Computed values

When Ta<sub>2</sub>RhB<sub>2</sub> (tantalum rhodium boride) in P4/mbm, #127 is calculated with r2SCAN meta-GGA, the imaginary part of the dielectric constant due to interband transitions at 0.5 eV is 60, the imaginary part of the dielectric constant due to interband transitions at 0.75 eV is 42, the imaginary part of the dielectric constant due to interband transitions at 1 eV is 30, the imaginary part of the dielectric constant due to interband transitions at 1.25 eV is 21, the imaginary part of the dielectric constant due to interband transitions at 1.5 eV is 18 and the imaginary part of the dielectric constant due to interband transitions at 2 eV is 21.
When La<sub>3</sub>GdO (lanthanum gadolinium oxide) in Pm-3m, #221 is calculated with r2SCAN+rVV10, the net magnetic moment μ is 0.00 Bohr magnetons per atom.
When NiGaAm<sub>3</sub>S<sub>7</sub> (nickel gallium americium sulfide) in P6<sub>3</sub>, #173 is calculated with r2SCAN meta-GGA, the average QTAIM charge of Ni is 0.80 e, the average QTAIM charge of Ga is 1.31 e, the average QTAIM charge of Am is 1.78 e and the average QTAIM charge of S is -1.07 e.
When U<sub>3</sub>K<sub>3</sub>GeS<sub>8</sub> in R-3m, #166 is calculated with r2SCAN+rVV10, the plasma frequency ω<sub>p</sub> is 1.31 eV, the Fermi-surface rms average of v<sub>F</sub> is 2.65 ×10⁵ m/s, the ρ<sub>0λ</sub> product is 78.8 ×10⁻¹⁶ Ω m², the ω<sub>p</sub>,min is 0.08 eV, the maximum plasma frequency is 1.60 eV and the best-axis ρλ is 52.6 ×10⁻¹⁶ Ω m².
We ran r2SCAN meta-GGA on CuK<sub>2</sub>P<sub>2</sub>O<sub>7</sub> in Pnma, #62 and found that its net magnetic moment μ is 0.00 Bohr magnetons per atom.
We ran r2SCAN meta-GGA on Pd8In2Se in Immm and found that its formation energy per atom is -0.39 eV/atom.
When Y5NiIr4 in P4/mmm is calculated with r2SCAN meta-GGA, the imaginary part of the dielectric constant due to interband transitions at 3 eV is 10 and the imaginary part of the dielectric constant due to interband transitions at 5 eV is 12.
We ran r2SCAN meta-GGA on the Cr-Fe-Pd compound CrFePd<sub>14</sub> in P4/mmm, #123 and found that its nearest-neighbour bond length d(Fe–Pd) is 2.71 Å, its Pd–Pd nearest-neighbor distance is 2.71 Å and its nearest-neighbour bond length d(Cr–Pd) is 2.72 Å.
We ran r2SCAN meta-GGA on La<sub>3</sub>IrGa<sub>3</sub>Ge<sub>2</sub> (lanthanum iridium gallium germanide) in P-62m, #189 and found that its elastic shear modulus is 41.0 GPa, its Young modulus is 105 GPa, its Poisson's coefficient ν is 0.28, its ρ<sub>calc</sub> is 7.92 g/cm³, its B is 77.0 GPa and its elastic anisotropy index Aᵁ is 1.2.
We ran r2SCAN+rVV10 on GaPSe<sub>2</sub>S<sub>2</sub> in C2, #5 and found that its formation energy per atom is -0.43 eV/atom.
We ran r2SCAN meta-GGA on the Sc-Ru-Zn compound Sc<sub>3</sub>Ru<sub>2</sub>Zn in P4/mmm, #123 and found that its computed electronic band gap is 0.00 eV.
We ran r2SCAN+U on Li<sub>2</sub>VO<sub>8</sub>P<sub>2</sub> in P2<sub>1</sub>/c, #14 and found that its E above hull is 33 meV per atom and its ρ<sub>calc</sub> is 2.97 g/cm³.
When RbLa<sub>2</sub>NbO<sub>6</sub> (rubidium lanthanum niobium oxide) in C2/m, #12 is calculated with r2SCAN+SOC, the bandgap (r2SCAN, SOC included) is 4.22 eV.
When Sc4Ni2InSi4 in C2/m is calculated with r2SCAN meta-GGA, the elastic constant C<sub>46</sub> is 10.0 GPa.
When MgN<sub>2</sub>O<sub>6</sub> in Pca2<sub>1</sub>, #29 is calculated with r2SCAN meta-GGA, the avg. Bader vol. (Mg) is 5.0 Å^3, the avg. Bader vol. (N) is 5.7 Å^3 and the avg. Bader vol. (O) is 14.4 Å^3.
When the Mn-Rh-Pt compound MnRhPt<sub>6</sub> in Fm-3m, #225 is calculated with r2SCAN meta-GGA (remark: metallic, and in good metals electrons carry most of the heat), the bulk modulus divided by modulus of rigidity is 2.82, the longitudinal wave velocity is 4.47 km/s, the shear sound velocity is 2.19 km/s, the Debye velocity is 2.46 km/s, the Debye temperature is 298 K and the minimum lattice thermal conductivity κ<sub>min</sub> is 0.81 W/m-K.
We ran r2SCAN meta-GGA on the Ba-Ir-In compound Ba<sub>2</sub>Ir<sub>2</sub>In in C2/c, #15 and found that its number of electrons in occupied 5p states per In atom is 2.4 and its indium 5p band centre (filled states only, Fermi level at zero) is -2.35 eV.
When the Ca-Au-Zn compound CaAu<sub>5</sub>Zn in I-4m2, #119 is calculated with r2SCAN meta-GGA, the average volume per atom is 18.9 Å³ per atom.
When Yb2Ni3B6 in Cmmm is calculated with r2SCAN meta-GGA, the worst-axis ρ<sub>0λ</sub> is 28.7 ×10⁻¹⁶ Ω m².
We ran r2SCAN meta-GGA on Ni3CuN in Pm-3m and found that its net magnetic moment μ is 0.20 Bohr magnetons per atom.
When CsPdPS4 in I4/mcm is calculated with HSE06 hybrid DFT, the computed minimum direct energy gap is 2.79 eV and the computed band-gap energy (incl. SOC) is 2.69 eV.
We ran r2SCAN meta-GGA on Sc3RuGa2AlGe2 in Amm2 and found that its average imaginary part of the interband relative permittivity (800–2500 nm) is 20.
We ran r2SCAN+U on Ra<sub>2</sub>AmWO<sub>6</sub> (radium americium tungsten oxide) in Fm-3m, #225 and found that its volume-normalized absorption cross section of a small nanosphere in water (400–700 nm) is 0.09 μm²/μm³ and its volume-normalized absorption cross section of a small nanosphere in water (700–1350 nm) is 25 μm²/μm³.
When YCoP in I41md is calculated with r2SCAN meta-GGA, the imaginary part of the dielectric constant due to interband transitions at 0.5 eV is 36, the imaginary part of the dielectric constant due to interband transitions at 0.75 eV is 36, the imaginary part of the dielectric constant due to interband transitions at 1 eV is 30, the imaginary part of the dielectric constant due to interband transitions at 1.25 eV is 32, the imaginary part of the dielectric constant due to interband transitions at 1.5 eV is 24 and the imaginary part of the dielectric constant due to interband transitions at 2 eV is 13.